Simulation summary

clean ruthenium (0001) surface, reaction Ru(tmm)(CO)3 → Ru(tmm)(CO)2* + CO* (Ru(tmm)(CO)3 = tricarbonyl(trimethylenemethane)ruthenium), slab cell with a surface area of 1.01 nm²; rev-vdW-DF2//r2SCAN+rVV10 (remark: not checked against measurements); reaction energy from the separated reactants to the adsorbed products, with the surface annealed: -3.65 eV